crystal & symmetry & case & functional & result \\
\hline
copper arsenide (Cu$_{3}$As) & Pm-3m & (1 1 1)-oriented surface, slab: large & the study of adsorption in HSE06+D4 (starting from r2SCAN's structures) & adsorption energy ΔE_S calculated with HSE06+D4 -0.98 eV \\
α-NaVO$_{3}$ & - & - & r²SCAN & magnetic moment per atom 0.00 μB per atom \\
K$_{8}$Zn$_{11}$GeS$_{16}$ & C2 & lithium atom occupying a zinc lattice site (Li$_{Zn}$) & r2SCAN, against HSE06's band edges & defect acceptor level above the valence band edge 1.12 eV; min(E$_{T}$ − E$_{V}$, E$_{C}$ − E$_{T}$) for the deepest defect level 1.12 eV \\
Ti7Ir2C6 & R-3m & - & r²SCAN & formation energy from the elements -0.86 eV per atom \\
calcium copper oxide (CaCu$_{2}$O$_{4}$) & Fmmm & - & HSE & calculated band gap E$_{g}$ 2.15 eV \\
molybdenum aluminum silicide (MoAlSi) & C2 & (2 0 -1)-oriented surface & r²SCAN & surface energy γ 2.07 J m-2 \\
ZnB6N6 & P-1 & neutral N vacancy & r²SCAN & net moment change per monovacancy (ΔM$_{vac}$) 0.50 Bohr magnetons \\
BiBO$_{3}$ & P2$_{1}$2$_{1}$2$_{1}$ & - & HSEsol & magnetic moment per atom 0.00 μB per atom \\
Mg$_{5}$Cd$_{24}$SiSe$_{30}$ & C2 & - & HSEsol & magnetic moment per atom 0.00 μB per atom \\
LiMg$_{3}$IrPtGa$_{2}$(1 1 2) slab & P-4m2 & - & r2SCAN+rVV10 & surface energy γ 1.20 J m-2 \\
cerium tantalum carbide (Ce$_{2}$Ta$_{2}$C$_{3}$) & C2/m & (1 0 1)-oriented surface & r²SCAN & WF 3.23 eV \\
Bi$_{3}$SnTa$_{3}$WO$_{16}$ & C2 & - & r²SCAN & volume 13.8 A^3/atom \\
lead copper titanium sulfide (PbCu$_{2}$TiS$_{4}$) & P3$_{1}$21 & - & HSE & volume 21.8 A^3/atom \\
perovskite NdGaO$_{3}$(1 1 2) slab & - & - & r²SCAN & surface energy γ 1.34 J m-2 \\
Sr9Bi2Te6 & P-4m2 & - & r2SCAN+rVV10 & magnetic moment per atom 0.00 μB per atom \\
TiGeTe$_{4}$(0 1 0) slab & Cmc2$_{1}$ & - & r2SCAN+rVV10 & ionization potential 4.76 eV \\